When Ti2Fe2Rh2SiAl in P-4m2, #115 is calculated with PBEsol, the lowest optical phonon frequency at Γ (imaginary shown as negative) is 143.8 cm⁻¹.